Q: What does RPBE//rev-vdW-DF2 give for the reaction Hf(CH2)(CH3)Cp2* → Hf(CH3)Cp2* + CH2* on Hf/N-terminated HfN(100) (remark: this method puts whole depositions too far uphill)?
A: The reaction energy (each species adsorbed separately) is 1.30 eV.